Relaxed structures from a DFT study of interstitial C at the threading mixed (a+c) dislocation in AlN (P63mc)

They can include metastable forms and reference structures, such as a clean host or a free molecule. Learned potentials proposed many of the starting structures, and made any amorphous part.

The defect in the dipole's cell (Al336CN336, charge -1, net moment 1 μB), relaxed in r2SCAN:
673
Lattice="18.421 -18.8895 1.8583 18.7425 18.8895 -2.6399 0 0 9.9566" pbc="T T T"
N 16.712 11.738 -1.483
N 22.891 11.659 -1.541
Al 27.485 7.244 -1.385
N 19.829 11.704 -1.424
Al 25.934 9.857 -1.258
N 21.574 14.381 -1.275
Al 13.487 9.95 -1.184
N 18.519 14.434 -1.242
N 15.476 14.48 -1.249
Al 24.437 7.207 -1.071
Al 26.075 4.575 -1.031
Al 15.108 7.209 -1.012
Al 16.652 9.924 -0.952
Al 22.873 9.874 -0.995
Al 24.458 12.523 -1.012
N 20.412 17.11 -0.964
Al 18.26 7.219 -0.89
Al 21.369 7.205 -0.909
Al 19.783 9.901 -0.892
Al 15.15 12.65 -0.928
N 17.346 17.191 -0.948
Al 27.894 2.021 -0.801
Al 16.836 4.521 -0.804
Al 19.962 4.523 -0.772
Al 23.043 4.52 -0.84
Al 18.298 12.615 -0.797
Al 21.404 12.575 -0.819
Al 31.357 1.321 -0.701
Al 24.849 1.845 -0.679
Al 34.506 1.074 -0.65
Al 18.682 1.826 -0.582
Al 21.771 1.822 -0.606
Al 20.096 15.296 -0.565
Al 17.043 15.367 -0.558
Al 29.595 -0.52 -0.528
Al 26.664 -0.816 -0.412
Al 18.935 18.035 -0.261
N 31.921 4.743 -0.235
Al 9.44 0.453 -0.069
Al 33.427 3.744 -0.072
Al 28.57 -3.505 0.039
N 7.094 4.408 -0.018
Al 6.552 0.778 0.058
Al 3.496 0.874 0.067
Al 13.175 -3.676 0.242
N 8.829 7.083 0.289
Al 5.428 3.537 0.389
N 28.991 4.655 0.375
N 10.393 9.889 0.427
Al 30.287 -6.166 0.456
N 10.373 4.261 0.473
N 27.443 7.253 0.497
N 8.716 -4.666 0.641
Al 8.619 3.429 0.6
N 11.963 7.105 0.636
N 25.896 9.883 0.628
Al 11.762 -6.368 0.72
Al 30.583 3.894 0.749
Al 7.189 6.2 0.694
N 13.512 9.936 0.735
N 7.167 -7.275 0.801
N 24.418 7.211 0.817
N 26.064 4.557 0.851
Al 29.026 6.405 0.931
N 15.125 7.193 0.901
N 22.85 9.891 0.898
N 24.409 12.562 0.876
Al 10.25 -9.015 0.993
Al 10.269 -3.876 1.008
Al 32.45 -3.282 0.997
N 13.679 4.409 0.956
Al 10.36 6.117 1.03
N 18.27 7.212 1.015
N 21.367 7.204 0.987
N 16.663 9.925 0.957
N 19.776 9.911 1.008
N 15.149 12.645 0.966
N 32.759 -1.424 1.063
N 27.929 1.954 1.09
N 16.856 4.499 1.104
N 19.978 4.509 1.129
N 23.051 4.508 1.053
Al 27.471 9.007 1.061
N 18.278 12.633 1.11
N 21.369 12.602 1.079
Al 8.739 -6.415 1.213
N 5.824 -4.576 1.173
N 31.396 1.449 1.204
N 24.87 1.821 1.22
Al 11.932 8.965 1.168
N 29.587 -0.556 1.334
N 34.524 1.112 1.261
N 12.501 1.611 1.328
N 15.607 1.766 1.311
N 18.703 1.806 1.32
N 21.791 1.805 1.294
Al 25.989 6.342 1.325
Al 13.504 11.777 1.317
N 20.025 15.33 1.336
N 16.936 15.394 1.331
Al 27.647 3.747 1.411
Al 13.556 6.258 1.406
Al 15.07 9.026 1.444
Al 24.408 8.984 1.382
N 7.798 -1.969 1.505
N 20.523 -0.902 1.526
N 23.607 -0.9 1.505
N 26.68 -0.847 1.485
Al 12.161 3.44 1.536
Al 22.933 6.307 1.55
Al 22.905 11.654 1.548
N 4.736 -1.833 1.611
N 11.32 -1.329 1.637
N 14.351 -0.99 1.637
N 17.438 -0.912 1.567
Al 24.627 3.631 1.645
Al 16.714 6.32 1.591
Al 19.841 6.316 1.634
Al 18.218 9.017 1.58
Al 21.329 8.994 1.557
Al 16.685 11.727 1.598
Al 15.272 14.457 1.625
N 18.878 18.072 1.637
N 22.326 -14.385 1.712
N 19.219 -14.32 1.732
Al 7.383 -3.75 1.736
N 22.33 -3.614 1.721
Al 34.362 -0.697 1.674
Al 15.323 3.587 1.712
Al 19.819 11.697 1.653
N 19.237 -3.605 1.751
N 25.454 -3.595 1.772
Al 31.343 -0.44 1.773
N 9.414 0.485 1.794
Al 18.454 3.619 1.772
Al 21.556 3.614 1.752
N 33.405 3.818 1.797
Al 18.446 14.407 1.845
Al 21.542 14.361 1.811
N 16.169 -14.24 1.899
N 20.934 -11.678 1.873
N 24.076 -11.741 1.924
N 22.543 -9.018 1.926
N 20.931 -6.31 1.87
N 24.05 -6.323 1.894
N 16.17 -3.625 1.868
N 6.562 0.819 1.948
Al 23.377 0.919 1.931
Al 26.479 0.991 1.862
Al 29.542 1.358 1.884
Al 18.841 -17.953 1.951
N 17.842 -11.626 1.983
N 19.429 -8.98 1.961
N 25.683 -9.04 2.035
N 17.84 -6.294 1.965
N 27.196 -6.279 2.043
Al 4.4 -3.642 1.988
N 28.652 -3.491 1.955
Al 14.128 0.839 2.01
N 3.516 0.903 1.967
Al 17.199 0.905 1.989
Al 20.285 0.912 1.97
Al 33.034 2.047 2.031
N 16.347 -8.958 2.142
N 13.149 -3.752 2.108
Al 20.372 17.085 2.113
Al 17.309 17.152 2.147
Al 20.733 -15.288 2.218
N 14.776 -6.329 2.195
Al 19.018 -1.794 2.206
Al 22.103 -1.796 2.173
Al 25.201 -1.764 2.174
Al 28.314 -1.643 2.168
Al 11.173 0.524 2.179
Al 17.673 -15.226 2.305
N 14.781 -11.572 2.268
Al 15.947 -1.816 2.285
Al 9.488 -1.49 2.34
Al 6.348 -1.017 2.285
Al 3.255 -0.917 2.343
N 5.452 3.572 2.296
Al 22.47 -12.616 2.423
N 30.382 -6.159 2.396
Al 20.805 -4.5 2.37
Al 23.918 -4.499 2.378
Al 12.899 -1.963 2.4
Al 19.374 -12.567 2.458
Al 20.978 -9.897 2.511
Al 24.095 -9.935 2.544
N 13.266 -8.957 2.467
Al 19.4 -7.19 2.525
Al 22.496 -7.21 2.483
Al 17.736 -4.495 2.455
Al 27.092 -4.43 2.489
N 8.636 3.436 2.491
N 30.442 3.709 2.525
Al 17.899 -9.864 2.628
Al 25.631 -7.205 2.567
N 11.711 -6.334 2.599
N 7.214 6.216 2.602
Al 16.32 -12.512 2.659
N 11.726 -11.58 2.697
Al 27.233 -9.962 2.728
Al 16.343 -7.187 2.702
Al 14.716 -4.542 2.661
Al 8.192 1.593 2.652
Al 5.111 1.744 2.66
Al 2.032 1.813 2.667
Al 28.777 -7.138 2.798
N 10.142 -3.654 2.778
N 28.969 6.348 2.812
Al 14.843 -9.831 2.899
N 10.201 -8.988 2.874
Al 30.413 -4.302 2.924
N 32.171 -3.437 2.885
Al 31.966 4.631 2.853
N 27.425 8.976 2.944
Al 13.293 -7.198 3.024
Al 7.094 4.37 3.045
N 10.415 6.117 2.952
Al 13.31 -12.442 3.08
N 8.684 -6.358 3.092
Al 11.701 -4.548 3.112
N 11.966 8.95 3.085
N 25.935 6.308 3.211
N 13.533 11.778 3.235
Al 11.785 -9.844 3.288
N 27.548 3.666 3.279
N 13.584 6.241 3.316
Al 8.797 7.073 3.348
N 24.37 8.967 3.271
N 12.142 3.449 3.428
N 22.891 6.283 3.445
N 15.09 9.021 3.356
N 22.888 11.66 3.438
Al 10.259 -7.245 3.464
N 34.289 -0.702 3.539
N 24.561 3.591 3.538
Al 29.14 4.587 3.516
N 16.711 6.305 3.496
N 19.817 6.3 3.534
N 18.216 9.018 3.484
N 21.31 8.988 3.454
Al 10.358 9.883 3.48
N 16.699 11.747 3.51
N 15.263 14.482 3.55
N 7.281 -3.663 3.602
N 31.336 -0.47 3.628
N 15.302 3.565 3.619
Al 10.414 4.29 3.556
Al 27.5 7.222 3.594
N 19.822 11.71 3.554
N 29.473 1.254 3.747
N 18.42 3.594 3.676
N 21.508 3.584 3.651
Al 11.944 7.121 3.697
Al 25.939 9.85 3.721
N 18.45 14.438 3.744
N 21.551 14.384 3.705
Al 8.833 -4.625 3.759
N 23.321 0.879 3.832
N 26.412 0.939 3.766
Al 13.488 9.943 3.805
N 18.861 -17.923 3.856
Al 7.215 -7.259 3.9
N 4.327 -3.596 3.881
N 14.101 0.804 3.905
N 17.162 0.871 3.888
N 20.239 0.878 3.871
N 33.026 2.08 3.897
Al 26.089 4.569 3.948
Al 24.442 7.204 3.909
Al 32.684 -1.58 3.966
Al 13.655 4.455 4.017
Al 15.109 7.209 3.967
Al 16.647 9.927 4.028
Al 22.874 9.874 3.984
Al 24.457 12.52 3.967
Al 15.123 12.671 4.026
N 20.386 17.113 4.013
N 17.295 17.184 4.041
N 20.751 -15.259 4.121
N 18.975 -1.827 4.104
N 22.061 -1.83 4.074
N 25.161 -1.806 4.075
N 28.272 -1.705 4.071
N 11.153 0.554 4.054
Al 23.047 4.52 4.138
Al 18.259 7.221 4.089
Al 21.37 7.206 4.069
Al 19.781 9.904 4.085
N 17.681 -15.192 4.2
N 15.905 -1.855 4.181
N 9.428 -1.379 4.242
N 6.288 -0.962 4.188
N 3.197 -0.872 4.243
Al 27.885 2.006 4.211
Al 16.836 4.521 4.175
Al 19.963 4.524 4.207
Al 18.288 12.616 4.188
Al 21.399 12.576 4.161
N 22.48 -12.594 4.325
Al 5.832 -4.598 4.272
N 17.691 -4.524 4.348
N 20.77 -4.524 4.269
N 23.889 -4.526 4.282
N 12.879 -2.019 4.279
Al 31.346 1.343 4.259
Al 24.846 1.845 4.3
N 19.373 -12.545 4.354
N 20.969 -9.889 4.41
N 19.371 -7.199 4.421
N 22.48 -7.221 4.386
N 27.06 -4.475 4.396
Al 29.628 -0.522 4.447
Al 34.474 1.035 4.351
Al 12.502 1.679 4.398
Al 15.591 1.798 4.386
Al 18.682 1.826 4.396
Al 21.77 1.822 4.372
Al 20.06 15.299 4.408
Al 16.91 15.36 4.373
N 16.304 -12.486 4.544
N 17.876 -9.856 4.519
N 24.1 -9.933 4.45
N 25.627 -7.226 4.48
N 14.653 -4.578 4.544
N 8.141 1.656 4.543
Al 17.382 -16.994 4.59
N 27.253 -9.977 4.641
N 16.297 -7.201 4.59
Al 7.741 -2.043 4.605
Al 17.422 -0.887 4.645
Al 20.504 -0.884 4.603
Al 23.589 -0.879 4.582
Al 26.669 -0.813 4.563
N 5.069 1.79 4.559
N 1.987 1.853 4.567
N 28.787 -7.174 4.712
Al 4.698 -1.865 4.69
Al 11.289 -1.21 4.733
Al 14.338 -0.948 4.713
N 31.861 4.697 4.712
Al 18.896 18.029 4.719
Al 19.251 -14.354 4.819
Al 22.343 -14.414 4.787
N 14.8 -9.841 4.784
N 30.33 -4.324 4.833
Al 19.224 -3.588 4.831
Al 22.31 -3.597 4.794
Al 25.425 -3.574 4.83
N 13.235 -7.226 4.908
Al 20.923 -6.299 4.948
Al 9.439 0.453 4.91
Al 33.401 3.739 4.902
Al 16.217 -14.284 4.996
N 13.257 -12.472 4.951
Al 24.067 -11.753 4.993
Al 20.945 -11.692 4.953
Al 19.437 -8.98 5.043
Al 22.535 -9.017 5.001
Al 17.844 -6.285 5.049
Al 24.03 -6.311 4.966
N 11.616 -4.629 4.98
Al 16.169 -3.6 4.953
Al 28.582 -3.485 4.987
Al 6.55 0.778 5.037
Al 3.492 0.873 5.047
N 7.091 4.405 4.96
Al 17.871 -11.643 5.07
Al 25.659 -9.04 5.102
Al 27.158 -6.269 5.115
N 11.737 -9.871 5.169
Al 16.368 -8.964 5.233
Al 13.174 -3.678 5.221
N 10.2 -7.277 5.344
Al 14.795 -6.313 5.29
N 8.824 7.073 5.264
Al 14.826 -11.61 5.37
Al 30.309 -6.197 5.428
Al 5.425 3.535 5.367
N 29.054 4.57 5.378
N 10.374 9.855 5.392
N 10.373 4.26 5.45
N 27.457 7.227 5.47
Al 13.306 -8.978 5.562
N 8.712 -4.669 5.62
Al 8.617 3.427 5.577
N 11.963 7.105 5.614
N 25.902 9.873 5.605
Al 11.762 -6.371 5.699
Al 7.185 6.194 5.671
N 13.513 9.951 5.722
Al 11.789 -11.623 5.804
N 7.168 -7.279 5.781
Al 32.017 -3.582 5.775
N 32.659 -1.68 5.838
Al 30.629 3.698 5.849
N 26.082 4.539 5.83
N 24.426 7.203 5.796
N 13.679 4.41 5.934
Al 29.04 6.348 5.895
N 15.124 7.197 5.88
N 16.655 9.939 5.935
N 22.853 9.887 5.876
N 24.412 12.558 5.853
Al 10.254 -9.022 5.974
Al 10.267 -3.881 5.986
N 31.23 1.84 6.042
N 23.056 4.506 6.032
Al 10.359 6.115 6.007
N 18.269 7.216 5.993
N 21.37 7.203 5.965
Al 27.478 8.987 6.034
N 19.777 9.911 5.985
N 15.139 12.742 5.956
N 27.947 1.897 6.1
N 16.856 4.5 6.083
N 19.979 4.51 6.107
Al 11.929 8.966 6.147
N 18.284 12.634 6.092
N 21.373 12.599 6.058
Al 8.739 -6.419 6.192
N 5.817 -4.576 6.153
N 34.424 1.074 6.246
N 24.87 1.815 6.199
N 29.624 -0.633 6.33
N 12.5 1.611 6.306
N 15.606 1.767 6.29
N 18.702 1.807 6.298
N 21.79 1.805 6.272
Al 26 6.328 6.302
Al 13.482 11.815 6.299
N 20.047 15.334 6.307
N 16.979 15.394 6.285
Al 27.668 3.704 6.388
Al 13.556 6.259 6.384
Al 15.067 9.033 6.424
Al 24.412 8.978 6.359
N 17.333 -16.966 6.487
N 7.793 -1.97 6.483
N 17.436 -0.911 6.545
N 20.519 -0.902 6.504
N 23.598 -0.901 6.482
N 26.662 -0.858 6.46
Al 12.161 3.44 6.514
Al 22.936 6.304 6.527
Al 21.331 8.992 6.535
Al 22.908 11.651 6.526
N 4.725 -1.833 6.59
N 11.319 -1.329 6.615
N 14.351 -0.99 6.615
Al 34.207 -0.78 6.583
Al 24.634 3.626 6.622
Al 16.713 6.322 6.569
Al 19.841 6.317 6.611
Al 18.215 9.023 6.557
Al 16.677 11.745 6.566
Al 19.823 11.693 6.633
N 18.896 18.077 6.614
N 22.322 -14.387 6.691
N 19.211 -14.324 6.713
Al 7.379 -3.751 6.714
N 19.232 -3.605 6.729
N 22.317 -3.615 6.697
N 25.413 -3.603 6.736
Al 15.323 3.587 6.691
Al 21.558 3.614 6.729
N 20.927 -6.311 6.848
N 16.168 -3.625 6.846
N 9.412 0.484 6.772
Al 26.474 0.976 6.847
Al 29.604 1.221 6.838
Al 18.455 3.62 6.75
N 33.387 3.836 6.78
Al 18.48 14.412 6.806
Al 21.554 14.36 6.786
Al 15.404 14.498 6.802
Al 18.833 -17.96 6.937
N 16.157 -14.245 6.879
N 20.93 -11.681 6.852
N 24.072 -11.746 6.901
N 19.426 -8.982 6.94
N 22.538 -9.022 6.904
N 17.837 -6.297 6.943
N 24.039 -6.329 6.872
N 28.506 -3.539 6.871
N 6.556 0.818 6.926
N 3.504 0.902 6.945
Al 20.283 0.912 6.948
Al 23.374 0.918 6.909
N 17.836 -11.629 6.961
N 25.674 -9.051 7.012
N 27.167 -6.301 7.027
Al 4.389 -3.642 6.966
Al 31.185 -1.301 7.006
Al 14.127 0.839 6.988
Al 17.198 0.905 6.967
Al 32.931 2.061 6.987
N 16.341 -8.964 7.121
N 13.149 -3.753 7.087
Al 25.181 -1.772 7.15
Al 28.256 -1.683 7.142
Al 20.384 17.085 7.088
Al 17.325 17.165 7.095
Al 20.727 -15.289 7.198
N 14.773 -6.331 7.173
Al 19.015 -1.794 7.184
Al 22.095 -1.797 7.151
Al 11.171 0.524 7.157
Al 17.66 -15.234 7.285
N 14.769 -11.587 7.251
N 30.305 -6.267 7.32
Al 20.797 -4.502 7.349
Al 15.946 -1.816 7.263
Al 9.487 -1.49 7.317
Al 6.343 -1.018 7.263
Al 3.24 -0.919 7.321
N 5.447 3.57 7.274
Al 19.369 -12.57 7.437
Al 22.466 -12.619 7.402
N 13.261 -8.963 7.445
Al 17.733 -4.496 7.434
Al 23.891 -4.504 7.357
Al 12.899 -1.964 7.378
Al 20.974 -9.9 7.49
Al 24.088 -9.942 7.523
Al 19.396 -7.192 7.504
Al 22.488 -7.215 7.462
Al 26.996 -4.454 7.473
N 8.633 3.434 7.468
Al 16.314 -12.518 7.639
Al 17.896 -9.867 7.607
Al 25.61 -7.222 7.551
N 11.71 -6.336 7.577
Al 14.715 -4.544 7.639
C 31.494 -3.176 7.646
Al 8.189 1.592 7.63
Al 5.104 1.742 7.638
Al 2.014 1.81 7.644
N 30.443 3.828 7.645
N 7.212 6.212 7.58
N 11.723 -11.593 7.678
Al 27.222 -9.981 7.705
Al 16.34 -7.191 7.68
Al 28.738 -7.203 7.79
Al 30.035 -4.447 7.803
N 10.143 -3.656 7.755
N 28.946 6.394 7.775
N 8.827 8.899 7.763
Al 14.836 -9.841 7.876
N 10.202 -8.994 7.853
Al 31.976 4.696 7.856
N 10.414 6.114 7.93
N 27.418 8.989 7.919
Al 13.291 -12.489 8.045
Al 13.291 -7.202 8.002
Al 7.092 4.368 8.024
N 8.685 -6.362 8.07
Al 11.701 -4.55 8.09
N 11.965 8.945 8.064
N 25.93 6.312 8.191
N 24.369 8.968 8.249
N 13.532 11.797 8.218
Al 11.784 -9.856 8.269
N 27.531 3.672 8.252
N 13.585 6.24 8.294
Al 8.795 7.068 8.329
N 15.09 9.022 8.335
Al 10.259 -7.25 8.442
N 12.142 3.449 8.406
N 22.89 6.282 8.423
N 21.311 8.987 8.432
N 34.328 -0.647 8.49
N 24.556 3.589 8.515
Al 10.415 4.29 8.535
Al 29.079 4.658 8.476
N 16.711 6.305 8.474
N 19.816 6.299 8.512
N 18.219 9.014 8.46
Al 10.354 9.87 8.468
N 7.285 -3.665 8.579
N 15.302 3.565 8.597
N 21.506 3.583 8.629
Al 8.835 -4.627 8.736
N 32.476 -3.145 8.67
N 31.358 -0.464 8.658
N 26.418 0.936 8.747
N 29.501 1.264 8.729
N 18.42 3.594 8.654
Al 11.945 7.119 8.674
N 18.831 -17.928 8.836
N 20.239 0.879 8.849
N 23.322 0.879 8.811
Al 7.219 -7.266 8.876
N 4.335 -3.598 8.857
N 14.101 0.804 8.883
N 17.162 0.871 8.866
N 33.01 2.094 8.885
N 28.257 -1.716 9.037
N 11.154 0.555 9.032
Al 13.655 4.454 8.995
N 20.743 -15.262 9.099
N 18.974 -1.827 9.083
N 22.058 -1.83 9.053
N 25.154 -1.807 9.054
N 17.664 -15.204 9.175
Al 5.838 -4.601 9.249
N 20.767 -4.524 9.248
N 15.905 -1.854 9.159
N 9.43 -1.38 9.219
Al 32.8 -1.373 9.182
N 6.293 -0.963 9.165
N 3.205 -0.872 9.22
N 22.478 -12.596 9.304
N 19.37 -12.549 9.331
N 17.691 -4.522 9.326
N 23.877 -4.526 9.263
N 12.88 -2.017 9.257
N 20.969 -9.891 9.388
N 24.098 -9.936 9.429
N 19.371 -7.199 9.399
N 22.478 -7.222 9.365
N 27.013 -4.472 9.388
Al 12.502 1.679 9.376
Al 15.591 1.798 9.364
N 16.306 -12.484 9.524
N 17.877 -9.855 9.498
N 25.621 -7.232 9.462
N 14.653 -4.576 9.522
N 8.142 1.657 9.521
N 5.073 1.791 9.537
N 1.994 1.856 9.542
Al 17.33 -17.013 9.552
N 16.299 -7.197 9.568
Al 7.744 -2.045 9.582
Al 17.422 -0.886 9.623
Al 20.503 -0.883 9.582
Al 23.586 -0.878 9.562
N 28.77 -7.222 9.705
N 30.082 -4.485 9.676
Al 4.704 -1.866 9.667
Al 11.29 -1.21 9.711
Al 14.338 -0.947 9.691
Al 19.24 -14.361 9.793
Al 22.339 -14.416 9.765
N 14.805 -9.827 9.76
Al 19.223 -3.587 9.81
Al 22.305 -3.596 9.775
Al 25.408 -3.572 9.823
N 13.262 -12.436 9.923
Al 20.943 -11.694 9.931
N 13.236 -7.221 9.886
Al 20.923 -6.298 9.926
Al 24.029 -6.311 9.946
Al 16.169 -3.598 9.932
Al 16.21 -14.284 9.97
Al 24.066 -11.755 9.972
Al 17.873 -11.642 10.049
Al 19.438 -8.979 10.022
Al 22.535 -9.018 9.98
Al 17.845 -6.282 10.027
N 11.617 -4.626 9.958
N 11.737 -9.857 10.149
Al 25.66 -9.043 10.081
Al 27.162 -6.27 10.088
Al 16.372 -8.958 10.21
Al 14.833 -11.593 10.339
N 10.2 -7.271 10.322
Al 14.796 -6.31 10.267
Al 13.308 -8.972 10.539
Al 11.781 -11.609 10.771
N 17.351 -16.947 11.449
